Relaxed structures from a DFT study of interstitial N near the interface of HfO2/SiO2 on Si(001) (model 2)

They can include metastable forms and reference structures, such as a clean host or a free molecule. Learned potentials proposed many of the starting structures, and made any amorphous part.

A periodic cell (H4Hf33NO130Si122, charge +1), relaxed in r2SCAN:
290
Lattice="10.8885 0 0 0 10.8885 0 -0.2638 -0.329 39.0348" pbc="T T T"
O 7.933 7.999 0.194
O 2.637 2.584 0.347
O 2.719 8.05 0.257
Si 7.332 1.634 0.628
Si 1.624 6.885 0.626
Si 9.007 9.187 0.559
Si 8.95 3.445 0.723
Si 6.824 6.903 0.707
Si 3.815 9.183 0.743
Si 1.548 1.433 0.752
Si 3.708 3.718 0.826
Si 10.752 8.029 1.745
Si 5.44 2.526 1.852
Si 8.006 5.243 1.915
Si 10.744 2.54 1.969
Si 2.646 10.728 2.04
Si 8.069 10.768 2.036
Si 2.589 5.312 2.101
Si 5.341 8.044 2.097
Si 9.438 6.643 3.21
Si 4.068 1.207 3.313
Si 6.67 3.919 3.325
Si 1.196 9.342 3.271
Si 9.491 1.153 3.394
Si 1.175 3.942 3.364
Si 4.001 6.635 3.419
Si 6.678 9.446 3.405
Si 2.638 2.574 4.643
Si 8.088 8.009 4.635
Si 8.071 2.557 4.667
Si 5.343 5.252 4.737
Si 10.732 5.319 4.694
Si 2.579 8.014 4.673
Si 10.815 10.68 4.732
Si 5.324 10.762 4.769
Si 1.301 1.193 6.027
Si 9.4 3.929 6.049
Si 6.725 6.647 6.027
Si 1.241 6.652 6.045
Si 6.718 1.228 6.073
Si 3.963 3.913 6.076
Si 9.423 9.341 6.065
Si 3.939 9.366 6.059
Si 5.356 2.575 7.431
Si 10.803 2.557 7.369
Si 2.601 5.295 7.41
Si 8.053 5.29 7.412
Si 5.33 7.992 7.382
Si 10.786 7.992 7.425
Si 2.612 10.73 7.431
Si 8.059 10.725 7.41
Si 9.435 1.208 8.748
Si 3.996 1.195 8.761
Si 1.25 3.92 8.756
Si 6.707 3.948 8.799
Si 9.419 6.633 8.772
Si 3.971 6.651 8.779
Si 6.692 9.345 8.751
Si 1.247 9.362 8.787
Si 2.64 2.57 10.091
Si 8.116 2.596 10.132
Si 10.762 5.263 10.122
Si 8.056 7.991 10.123
Si 5.341 10.707 10.104
Si 10.737 10.699 10.12
Si 5.33 5.298 10.151
Si 2.619 8.018 10.16
Si 1.247 1.194 11.378
Si 6.742 1.181 11.4
Si 3.991 3.906 11.495
Si 1.209 6.631 11.47
Si 6.711 6.648 11.511
Si 9.379 9.343 11.522
Si 4 9.385 11.521
Si 9.452 3.95 11.573
Si 2.567 -0.107 12.779
Si 0.002 2.527 12.821
Si 5.42 2.505 12.773
Si 2.582 5.28 12.802
Si 8.027 5.301 12.94
Si 5.405 8.046 12.882
Si 10.723 7.951 12.875
Si 8.017 10.749 12.851
Si 9.474 1.188 14.128
Si 3.948 1.263 14.11
Si 3.989 6.634 14.103
Si 1.24 9.369 14.114
Si 1.348 3.86 14.246
Si 6.702 3.82 14.254
Si 6.649 9.492 14.337
Si 9.325 6.696 14.375
Si 4.937 4.909 15.337
Si 3.367 3.13 15.444
Si 10.51 4.929 15.397
Si 2.796 8.178 15.375
Si 8.352 2.66 15.548
Si 10.63 10.547 15.46
Si 4.858 10.551 15.558
Si 8.265 8.469 15.708
O 9.396 3.857 15.93
O 3.855 9.304 15.929
O 9.508 9.481 16.046
H 0.39 0.297 16.639
O 0.413 5.335 16.745
O 2.087 7.46 16.656
H 5.238 5.258 16.756
O 8.02 1.878 16.947
O 5.038 0.406 17.013
O 3.777 2.725 17.019
O 7.549 8.313 17.201
Si 1.168 6.482 17.526
Si 4.631 1.694 17.923
O 0.004 7.381 18.201
Si 7.582 1.452 18.446
O 7.547 10.702 18.538
O 6.066 2.067 18.631
O 2.096 5.644 18.57
Si 7.564 9.09 18.625
O 3.862 7.456 19.121
O 3.571 1.497 19.172
O 4.198 9.977 19.45
O 6.328 8.505 19.54
O 8.875 8.594 19.462
O 8.634 2.026 19.553
Si 10.338 7.905 19.605
Si 3.05 6.192 19.729
Si 4.758 8.545 19.911
Si 3.636 0.342 20.264
O 4.159 5.166 20.264
O 0.569 8.771 20.322
O 10.473 3.79 20.585
O 9.969 6.588 20.558
Si 9.646 2.381 20.794
O 6.771 5.79 20.767
O 2.227 -0.135 20.972
O 10.728 1.135 20.984
O 2.013 6.565 20.956
Si 5.406 5.109 21.286
O 4.559 0.716 21.526
O 4.259 8.369 21.471
O 5.563 3.559 21.68
Hf 8.252 6.712 21.668
Hf 1.953 8.517 21.739
O 6.975 10.49 21.743
Hf 0.247 5.247 21.806
Si 1.005 0.538 21.921
O 8.793 2.43 22.189
O 9.101 8.655 22.243
Si 5.683 0.244 22.539
O 6.819 7.961 22.64
Si 7.691 9.364 22.677
O 0.663 10.018 22.707
O 9.176 5.443 22.79
O 5.076 5.755 22.808
O 1.646 1.589 22.925
O 0.559 7.358 23.005
O 0.008 3.754 23.094
O 2.069 5.019 23.154
O 6.088 1.509 23.489
Hf 5.396 3.552 23.614
Hf 4.918 7.73 23.622
O 2.911 8.204 23.559
O 5.389 9.999 23.701
Hf 9.122 3.34 23.904
Hf 10.347 8.86 24.017
Hf 1.638 3.188 24.124
O 8.122 10.04 24.09
O 3.701 2.765 24.325
O 7.201 3.993 24.27
Hf 1.963 6.554 24.476
O 8.947 7.719 25.001
Hf 6.695 0.381 25.231
O -0.102 2.421 25.22
O 3.823 6.545 25.19
O 8.282 1.867 25.267
O 6.154 7.503 25.291
O 0.648 5.244 25.381
O 0.056 10.257 25.397
O 0.656 7.837 25.657
O 5.226 4.337 25.867
O 9.109 4.474 25.929
O 2.077 3.365 26.145
Hf 9.957 6.33 26.133
O 5.862 1.912 26.225
Hf 9.825 0.842 26.275
Hf 3.927 2.675 26.433
Hf 7.186 3.583 26.37
O 5.724 9.998 26.438
Hf 7.495 8.558 26.464
O 8.222 10.496 26.562
Hf 5.184 6.261 26.739
Hf 0.266 3.713 27.032
Hf 1.175 9.388 27.078
O 3.32 0.889 27.203
O 3.063 8.777 27.316
O 6.882 5.22 27.515
O 8.987 7.578 27.507
O 9.791 2.311 27.692
O 0.106 0.026 27.869
O -0.153 5.568 27.887
O 6.267 7.736 27.855
Hf 4.528 10.089 28.13
O 3.818 6.149 28.222
O 7.36 2.805 28.29
O 3.864 3.393 28.337
O 1.171 2.687 28.527
O 0.786 8.088 28.557
O 6.507 10.037 29.052
Hf 2.875 1.702 29.18
O 4.734 0.87 29.3
Hf 9.957 7.127 29.291
Hf 2.747 7.636 29.258
O 2.492 10.33 29.317
Hf 6.71 1.215 29.436
Hf 10.548 1.356 29.427
Hf 7.2 4.504 29.478
O 8.692 0.647 29.599
O 4.451 8.577 29.659
O 8.904 5.437 29.767
O 5.911 5.979 29.923
Hf 6.392 8.082 29.907
Hf 4.107 4.687 29.959
O 8.537 8.364 30.139
O 5.718 3.148 30.191
O 1.429 1.276 30.546
O 2.67 5.953 30.469
O 10.585 10.368 30.82
O 2.974 3.141 30.872
O 10.465 2.862 31.039
O -0.117 6.48 31.005
O 1.998 8.264 31.144
Hf 1.73 10.237 31.233
Hf 8.59 10.236 31.22
O 7.042 1.112 31.38
O 7.834 3.875 31.446
Hf 9.743 4.75 31.573
O 6.741 9.263 31.68
Hf 1.37 2.718 32.035
O 4.962 4.699 32.008
O 3.528 -0.132 32.061
Hf 6.219 2.846 32.138
Hf 1.59 6.548 32.258
O 5.581 7.277 32.438
O 0.838 4.598 32.464
O 1.159 0.714 32.949
Si 4.811 5.944 33.035
Si 6.23 8.628 33.088
O 8.861 10.345 33.205
O 9.034 5.421 33.271
O 3.279 6.294 33.284
Si 4.269 -0.002 33.468
O 5.38 1.259 33.481
O 0.574 7.504 33.639
O 5.122 9.565 33.809
N 5.01 2.62 33.895
O 7.452 8.391 34.121
O 6.379 3.083 34.341
O 1.623 2.622 34.391
O 5.659 5.641 34.372
Si 1.685 0.931 34.464
O 3.185 0.361 34.625
Si 8.561 9.535 34.579
Si 9.256 5.12 34.827
O 10.236 3.817 34.941
Si -0.001 7.612 35.133
O 9.924 8.91 35.206
Si 6.333 4.492 35.256
Si 0.826 3.576 35.534
O 7.87 4.766 35.582
O 9.944 6.36 35.572
O 0.772 0.402 35.662
O 1.631 4.927 35.765
O 7.881 10.376 35.801
O 1.277 7.54 36.153
O 5.438 4.306 36.55
Si 1.907 6.177 36.79
O 0.718 2.675 36.863
O 3.527 6.225 36.945
Si 0.212 1.134 37.016
O 9.5 1.077 37.05
Si 8.328 -0.027 37.286
Si 4.637 5.238 37.611
O 7.103 0.684 38.096
O 1.13 5.856 38.183
O 8.973 9.644 38.162
O 0.816 0.465 38.341
H 9.068 3.499 38.37
O 5.739 6.096 38.406
O 3.877 4.159 38.502
H 4.178 9.438 38.562

A periodic cell (H4Hf33NO130Si122, charge +2, net moment 1 μB), relaxed in r2SCAN:
290
Lattice="10.8885 0 0 0 10.8885 0 -0.2638 -0.329 39.0348" pbc="T T T"
O 7.936 7.969 0.221
O 2.717 8.068 0.269
O 2.655 2.554 0.365
Si 9.004 9.167 0.525
Si 7.335 1.615 0.588
Si 1.638 6.88 0.56
Si 1.556 1.401 0.707
Si 8.958 3.436 0.67
Si 6.818 6.859 0.657
Si 3.833 9.186 0.703
Si 3.733 3.703 0.761
Si 10.762 8.014 1.733
Si 5.454 2.507 1.849
Si 10.749 2.532 1.935
Si 8.017 5.218 1.9
Si 2.662 10.715 2.03
Si 8.076 10.759 2.029
Si 2.605 5.306 2.056
Si 5.347 8.027 2.068
Si 9.446 6.627 3.179
Si 1.203 9.333 3.244
Si 4.077 1.195 3.291
Si 1.192 3.933 3.313
Si 6.678 3.908 3.308
Si 9.499 1.151 3.367
Si 4.003 6.626 3.384
Si 6.687 9.425 3.371
Si 2.646 2.567 4.63
Si 8.099 7.991 4.625
Si 8.079 2.55 4.664
Si 5.349 5.246 4.722
Si 10.749 5.307 4.672
Si 2.585 8.006 4.663
Si 10.823 10.675 4.717
Si 5.338 10.749 4.757
Si 1.306 1.188 6.008
Si 9.414 3.925 6.027
Si 1.246 6.642 6.026
Si 6.729 6.639 6.009
Si 9.431 9.335 6.043
Si 3.949 9.36 6.038
Si 6.726 1.218 6.057
Si 3.97 3.909 6.054
Si 5.361 2.57 7.426
Si 10.812 2.553 7.367
Si 2.61 5.29 7.407
Si 8.065 5.287 7.406
Si 5.34 7.989 7.381
Si 10.79 7.987 7.421
Si 2.62 10.727 7.423
Si 8.071 10.718 7.408
Si 4.001 1.192 8.749
Si 9.442 1.207 8.738
Si 1.256 3.92 8.747
Si 6.7 9.343 8.742
Si 6.718 3.943 8.783
Si 3.978 6.648 8.768
Si 9.422 6.632 8.766
Si 1.256 9.357 8.772
Si 2.648 2.571 10.096
Si 8.121 2.591 10.137
Si 10.77 5.264 10.129
Si 8.059 7.992 10.135
Si 5.35 10.708 10.108
Si 10.75 10.7 10.122
Si 5.344 5.299 10.15
Si 2.623 8.014 10.162
Si 1.254 1.199 11.376
Si 6.744 1.184 11.402
Si 4.001 3.913 11.486
Si 1.214 6.634 11.472
Si 6.712 6.65 11.517
Si 4.005 9.384 11.513
Si 9.386 9.351 11.518
Si 9.454 3.951 11.569
Si 2.576 -0.103 12.791
Si 0.005 2.526 12.837
Si 5.428 2.515 12.79
Si 2.592 5.284 12.811
Si 5.399 8.049 12.903
Si 10.727 7.958 12.887
Si 8.021 10.755 12.867
Si 8.037 5.307 12.956
Si 9.48 1.192 14.139
Si 3.956 1.267 14.11
Si 3.986 6.635 14.123
Si 1.245 9.38 14.112
Si 1.372 3.849 14.24
Si 6.712 3.831 14.265
Si 6.651 9.494 14.337
Si 9.333 6.706 14.38
Si 4.955 4.923 15.363
Si 10.536 4.935 15.411
Si 2.778 8.179 15.413
Si 3.391 3.134 15.478
Si 10.645 10.557 15.481
Si 8.359 2.662 15.584
Si 4.858 10.558 15.591
Si 8.266 8.479 15.744
O 9.413 3.865 15.903
O 3.856 9.306 15.909
O 9.52 9.485 16.02
H 0.408 0.306 16.654
O 0.475 5.33 16.719
O 2.03 7.496 16.665
H 5.265 5.282 16.774
O 5.022 0.431 17.012
O 8.024 1.89 16.959
O 3.783 2.727 17.028
O 7.531 8.337 17.195
Si 1.17 6.477 17.579
Si 4.628 1.702 17.973
O -0.033 7.31 18.235
Si 7.592 1.462 18.485
O 2.156 5.642 18.546
O 7.52 10.717 18.502
O 6.073 2.089 18.622
Si 7.559 9.107 18.653
O 3.858 7.483 19.091
O 3.564 1.508 19.19
O 8.908 8.654 19.404
O 4.202 10.005 19.427
O 6.315 8.515 19.521
O 8.65 2.029 19.558
Si 10.321 7.893 19.648
Si 3.075 6.214 19.744
Si 4.742 8.566 19.912
Si 3.622 0.338 20.29
O 4.208 5.209 20.253
O 0.581 8.764 20.295
O 10.45 3.828 20.566
O 9.92 6.6 20.599
Si 9.65 2.418 20.832
O 6.808 5.806 20.802
O 2.011 6.568 20.934
O 2.208 -0.128 20.965
O 10.732 1.17 21.009
Si 5.431 5.137 21.315
O 4.562 0.704 21.532
O 4.243 8.389 21.455
O 5.569 3.58 21.679
O 6.962 10.454 21.709
Hf 8.261 6.684 21.798
Hf 1.931 8.514 21.772
Si 1.001 0.547 21.947
Hf 0.254 5.243 21.861
O 8.76 2.463 22.191
O 9.105 8.63 22.223
Si 5.697 0.223 22.539
O 6.829 7.968 22.692
Si 7.716 9.368 22.668
O 0.646 10.018 22.703
O 5.088 5.784 22.817
O 9.241 5.428 22.888
O 1.678 1.565 22.952
O 0.025 3.668 23.041
O 0.562 7.37 22.995
O 2.035 5.037 23.145
O 6.125 1.495 23.456
Hf 5.439 3.509 23.621
O 2.918 8.208 23.561
Hf 4.922 7.728 23.672
O 5.413 9.996 23.714
Hf 9.148 3.328 23.944
O 8.199 10.1 24.029
Hf 1.642 3.193 24.13
Hf 10.345 8.886 24.078
O 3.699 2.785 24.288
O 7.23 3.992 24.266
Hf 1.949 6.572 24.501
O 8.931 7.749 25.03
Hf 6.732 0.375 25.233
O -0.104 2.417 25.223
O 3.813 6.542 25.194
O 8.294 1.858 25.283
O 6.141 7.519 25.334
O 0.629 5.228 25.355
O 0.094 10.265 25.439
O 0.639 7.831 25.634
O 5.234 4.362 25.826
O 9.102 4.478 25.936
O 5.854 1.943 26.11
O 2.076 3.361 26.141
Hf 9.96 6.343 26.155
Hf 9.832 0.837 26.314
Hf 3.948 2.711 26.383
Hf 7.182 3.599 26.391
Hf 7.478 8.545 26.535
O 5.746 10.039 26.476
O 8.248 10.458 26.541
Hf 5.158 6.27 26.774
Hf 0.24 3.708 27.027
O 3.114 8.761 27.239
Hf 1.21 9.415 27.175
O 3.373 0.943 27.251
O 6.836 5.222 27.537
O 8.928 7.501 27.549
O 9.753 2.324 27.708
O 0.084 0.045 27.91
O -0.162 5.534 27.881
O 6.212 7.765 27.902
Hf 4.512 10.079 28.147
O 7.249 2.777 28.288
O 3.937 3.486 28.264
O 3.804 6.184 28.258
O 1.138 2.678 28.506
O 0.719 7.985 28.466
Hf 2.932 1.9 29.134
O 6.508 10.082 29.104
O 2.316 9.981 29.21
Hf 9.935 7.071 29.339
Hf 2.701 7.719 29.285
O 4.607 0.787 29.461
Hf 6.613 1.248 29.547
Hf 10.556 1.379 29.472
Hf 7.183 4.46 29.521
O 8.64 0.775 29.66
O 4.446 8.601 29.702
O 8.915 5.352 29.761
Hf 4.147 4.8 29.953
O 5.966 6.011 29.979
Hf 6.375 8.094 29.964
O 5.638 3.178 30.233
O 8.541 8.372 30.168
O 1.609 1.222 30.51
O 2.795 6.091 30.577
O 2.837 3.376 30.656
O 10.517 10.473 30.801
O -0.135 6.314 31.016
O 10.586 2.789 31.084
O 1.684 8.191 31.059
Hf 1.617 10.16 31.186
Hf 8.526 10.299 31.221
O 7.828 3.764 31.397
O 6.972 1.103 31.481
Hf 9.73 4.606 31.582
O 6.734 9.276 31.732
Hf 1.557 2.699 32.05
O 4.936 4.754 32.095
O 3.326 10.12 32.219
Hf 6.083 2.853 32.281
Hf 1.567 6.487 32.257
O 0.893 4.523 32.549
O 5.519 7.341 32.479
O 3.934 2.213 32.64
O 1.143 0.698 32.925
N 4.809 1.304 33.12
Si 4.768 6.008 33.11
Si 6.241 8.642 33.144
O 8.901 10.338 33.207
O 9.059 5.312 33.295
O 3.23 6.339 33.374
Si 4.08 -0.248 33.507
O 0.569 7.557 33.599
O 5.234 9.617 33.971
O 6.514 3.331 34.147
O 7.497 8.367 34.137
Si 1.601 0.849 34.458
O 1.619 2.538 34.476
O 5.626 5.796 34.468
Si 8.603 9.514 34.558
O 3.03 0.138 34.708
Si 9.264 5.106 34.863
O 10.203 3.773 35.07
Si 0.034 7.611 35.093
Si 6.399 4.556 35.157
O 9.938 8.891 35.25
O 0.614 0.384 35.647
Si 0.819 3.519 35.561
O 10.042 6.332 35.556
O 7.879 4.947 35.681
O 1.666 4.855 35.78
O 7.922 10.389 35.784
O 1.332 7.526 36.115
O 5.488 4.261 36.474
Si 1.932 6.149 36.72
O 0.728 2.644 36.933
Si 0.177 1.123 37.017
O 3.544 6.191 36.956
O 9.467 1.104 37.191
Si 8.318 -0.037 37.262
Si 4.682 5.174 37.508
O 7.064 0.625 38.102
O 1.149 5.857 38.147
O 8.952 9.625 38.157
O 0.822 0.415 38.33
H 9.076 3.537 38.337
O 5.747 6.036 38.386
O 3.94 4.095 38.451
H 4.195 9.447 38.53

A periodic cell (H4Hf33NO130Si122, net moment 1 μB), relaxed in r2SCAN:
290
Lattice="10.8885 0 0 0 10.8885 0 -0.2638 -0.329 39.0348" pbc="T T T"
O 7.941 7.969 0.224
O 2.728 8.081 0.285
O 2.657 2.567 0.368
Si 9.011 9.167 0.53
Si 7.353 1.616 0.59
Si 1.643 6.897 0.577
Si 1.557 1.415 0.712
Si 8.968 3.437 0.679
Si 6.817 6.864 0.661
Si 3.842 9.199 0.724
Si 3.738 3.712 0.767
Si 10.767 8.022 1.738
Si 5.462 2.514 1.839
Si 10.757 2.537 1.944
Si 8.02 5.224 1.896
Si 2.663 10.73 2.036
Si 8.086 10.76 2.029
Si 2.612 5.313 2.06
Si 5.357 8.033 2.076
Si 9.45 6.631 3.185
Si 4.086 1.206 3.297
Si 1.199 3.941 3.324
Si 6.686 3.91 3.309
Si 1.21 9.34 3.253
Si 9.507 1.152 3.375
Si 4.01 6.63 3.393
Si 6.695 9.432 3.381
Si 2.655 2.574 4.631
Si 8.105 7.998 4.627
Si 8.086 2.552 4.663
Si 5.357 5.249 4.722
Si 10.754 5.312 4.675
Si 2.592 8.01 4.664
Si 10.83 10.679 4.722
Si 5.343 10.755 4.757
Si 1.315 1.193 6.014
Si 9.42 3.928 6.033
Si 1.253 6.647 6.032
Si 6.737 6.643 6.014
Si 3.955 9.364 6.045
Si 6.732 1.222 6.062
Si 3.978 3.913 6.062
Si 9.438 9.338 6.051
Si 5.368 2.573 7.426
Si 10.819 2.556 7.367
Si 2.616 5.294 7.407
Si 8.071 5.289 7.406
Si 5.346 7.991 7.38
Si 10.798 7.989 7.422
Si 2.627 10.73 7.424
Si 8.076 10.721 7.408
Si 9.449 1.208 8.742
Si 6.707 9.344 8.747
Si 4.009 1.194 8.755
Si 1.264 3.922 8.752
Si 6.724 3.947 8.79
Si 9.43 6.634 8.771
Si 3.985 6.651 8.774
Si 1.262 9.36 8.778
Si 2.655 2.572 10.095
Si 8.13 2.595 10.134
Si 10.776 5.265 10.126
Si 8.066 7.992 10.132
Si 5.356 10.708 10.107
Si 10.754 10.699 10.12
Si 5.349 5.3 10.151
Si 2.632 8.017 10.161
Si 1.26 1.195 11.377
Si 6.754 1.185 11.403
Si 4.008 3.911 11.494
Si 1.222 6.634 11.473
Si 6.72 6.65 11.521
Si 9.392 9.349 11.523
Si 4.013 9.385 11.52
Si 9.463 3.952 11.573
Si 2.583 -0.102 12.784
Si 0.013 2.526 12.827
Si 5.435 2.512 12.785
Si 2.597 5.283 12.809
Si 5.408 8.047 12.9
Si 10.735 7.956 12.884
Si 8.027 10.755 12.861
Si 8.045 5.306 12.954
Si 9.484 1.197 14.137
Si 3.963 1.265 14.112
Si 3.989 6.636 14.126
Si 1.255 9.376 14.113
Si 1.369 3.852 14.242
Si 6.719 3.827 14.266
Si 6.659 9.495 14.342
Si 9.342 6.704 14.386
Si 4.953 4.913 15.353
Si 10.544 4.938 15.408
Si 2.787 8.181 15.41
Si 3.387 3.128 15.467
Si 10.649 10.556 15.466
Si 8.369 2.668 15.579
Si 4.867 10.557 15.58
Si 8.273 8.478 15.733
O 9.419 3.872 15.916
O 3.865 9.306 15.914
O 9.529 9.483 16.021
H 0.413 0.307 16.638
O 0.491 5.33 16.717
O 2.041 7.502 16.672
H 5.261 5.268 16.766
O 5.035 0.426 17.009
O 8.038 1.894 16.961
O 3.786 2.723 17.023
O 7.541 8.336 17.192
Si 1.184 6.475 17.579
Si 4.636 1.698 17.962
O -0.021 7.299 18.246
Si 7.601 1.464 18.482
O 2.17 5.64 18.549
O 7.536 10.717 18.503
O 6.08 2.087 18.618
Si 7.569 9.105 18.646
O 3.872 7.477 19.09
O 3.577 1.507 19.187
O 8.915 8.645 19.403
O 4.2 10.002 19.422
O 6.321 8.52 19.516
O 8.651 2.032 19.564
Si 3.087 6.212 19.748
Si 10.328 7.886 19.655
Si 4.748 8.567 19.91
Si 3.627 0.337 20.288
O 4.22 5.21 20.263
O 0.586 8.762 20.3
O 10.455 3.827 20.576
O 9.924 6.595 20.607
Si 9.65 2.421 20.843
O 6.815 5.785 20.833
O 2.022 6.569 20.935
O 2.21 -0.118 20.962
O 10.729 1.167 21.015
Si 5.428 5.131 21.346
O 4.57 0.694 21.53
O 4.247 8.395 21.452
O 5.538 3.576 21.72
O 6.967 10.448 21.706
Hf 8.27 6.682 21.816
Hf 1.937 8.512 21.781
Hf 0.261 5.239 21.879
Si 1.004 0.551 21.951
O 8.761 2.47 22.2
O 9.118 8.628 22.217
Si 5.704 0.214 22.54
O 6.841 7.972 22.699
Si 7.736 9.37 22.665
O 0.657 10.02 22.708
O 5.081 5.801 22.83
O 9.252 5.432 22.907
O 1.675 1.574 22.952
O 0.572 7.371 22.995
O 0.026 3.664 23.052
O 2.041 5.034 23.148
O 6.131 1.483 23.46
O 2.927 8.214 23.567
Hf 5.422 3.476 23.666
Hf 4.932 7.724 23.686
O 5.42 9.989 23.715
Hf 9.151 3.329 23.966
O 8.222 10.12 24.012
Hf 10.359 8.896 24.103
Hf 1.646 3.198 24.151
O 3.686 2.74 24.315
O 7.223 3.981 24.275
Hf 1.951 6.578 24.511
O 8.936 7.755 25.013
Hf 6.738 0.358 25.238
O -0.097 2.42 25.239
O 3.817 6.537 25.194
O 8.294 1.855 25.289
O 0.634 5.224 25.344
O 6.151 7.491 25.335
O 0.114 10.278 25.458
O 0.647 7.834 25.631
O 5.217 4.319 25.844
O 9.099 4.487 25.933
O 5.849 1.915 26.118
Hf 9.964 6.347 26.14
O 2.085 3.379 26.156
Hf 9.831 0.838 26.332
Hf 3.912 2.614 26.439
Hf 7.177 3.586 26.403
O 5.75 10.002 26.466
O 8.247 10.441 26.528
Hf 7.447 8.527 26.556
Hf 5.147 6.22 26.782
Hf 0.258 3.716 27.054
O 3.278 0.825 27.152
Hf 1.268 9.501 27.227
O 3.115 8.661 27.31
O 6.839 5.207 27.535
O 8.92 7.497 27.521
O 9.744 2.357 27.702
O 0.075 0.082 27.915
O -0.126 5.573 27.872
O 6.17 7.729 27.909
O 3.784 6.044 28.233
Hf 4.533 9.996 28.166
O 7.249 2.764 28.291
O 3.887 3.316 28.32
O 1.143 2.674 28.524
O 0.738 8.072 28.512
O 6.464 9.998 29.128
Hf 2.818 1.653 29.161
Hf 2.707 7.554 29.243
O 2.367 10.231 29.156
O 4.659 0.794 29.314
Hf 9.914 7.104 29.318
O 8.614 0.641 29.52
Hf 6.63 1.219 29.526
Hf 10.47 1.406 29.499
Hf 7.167 4.441 29.544
O 8.89 5.384 29.723
O 4.386 8.514 29.706
Hf 4.09 4.583 29.991
O 5.881 5.919 29.983
Hf 6.328 8.01 30.001
O 8.472 8.316 30.129
O 5.684 3.089 30.269
O 1.417 1.207 30.548
O 2.673 5.897 30.495
O 2.933 3.099 30.767
O 10.472 10.388 30.782
O 10.389 2.824 31.02
O -0.197 6.452 31.027
O 1.851 8.18 31.041
Hf 1.606 10.155 31.218
Hf 8.498 10.254 31.19
O 7.121 1.086 31.44
O 7.811 3.823 31.415
Hf 9.689 4.685 31.575
O 6.714 9.222 31.698
O 3.399 10.407 32.011
Hf 1.423 2.676 32.095
O 4.911 4.608 32.135
Hf 1.55 6.482 32.225
Hf 6.163 2.776 32.33
O 0.765 4.571 32.44
O 5.549 7.254 32.427
O 1.083 0.528 32.934
O 4.999 1.335 33.025
Si 4.763 5.929 33.077
Si 6.192 8.609 33.11
O 8.837 10.306 33.186
Si 4.216 -0.022 33.32
O 9.021 5.362 33.313
O 3.234 6.324 33.283
O 2.736 2.965 33.613
O 0.602 7.573 33.595
O 5.159 9.617 33.81
O 7.432 8.351 34.136
O 6.617 3.337 34.175
Si 1.663 0.788 34.422
N 1.587 2.536 34.406
O 5.583 5.762 34.458
Si 8.55 9.495 34.541
O 3.145 0.186 34.562
Si 9.235 5.16 34.88
O 10.15 3.827 35.128
Si 0.038 7.645 35.081
Si 6.404 4.562 35.167
O 9.915 8.908 35.211
Si 0.791 3.555 35.558
O 10.04 6.379 35.555
O 0.736 0.32 35.675
O 7.85 5.047 35.71
O 1.631 4.898 35.792
O 7.882 10.352 35.788
O 1.326 7.565 36.122
O 5.489 4.268 36.485
Si 1.919 6.182 36.726
O 0.698 2.643 36.916
Si 0.218 1.1 36.988
O 3.535 6.206 36.959
O 9.5 1.054 37.119
Si 8.332 -0.055 37.245
Si 4.674 5.187 37.508
O 7.101 0.634 38.101
O 1.142 5.892 38.159
O 8.961 9.614 38.156
O 0.822 0.424 38.343
H 9.093 3.516 38.341
O 5.736 6.052 38.392
O 3.933 4.112 38.457
H 4.207 9.459 38.551
